DFT results

HSE06's gap, shifted by Allen-Heine-Cardona theory (r²SCAN) and a learned potential's expansion (of a structure that only it relaxed) run on LiAgCuMg4In2AlS10 [P1, No. 1] finished: band gap at 300 K, with r2SCAN's phonons = 2.31 eV
HSE06's gap, shifted by Allen-Heine-Cardona theory (r²SCAN) and a learned potential's expansion (of a structure that only it relaxed) run on wurtzite beryllium telluride [P63mc, No. 186] finished: band gap at 300 K, with r2SCAN's phonons = 2.77 eV